Fe2P2O7 (space group P-1, no. 2) by r²SCAN+U -> net spin moment 0.00 μB per atom
SmNi2Sb2 (space group P4/nmm, no. 129) by r2SCAN meta-GGA (remark: 4f moments left out) -> net spin moment 0.00 μB per atom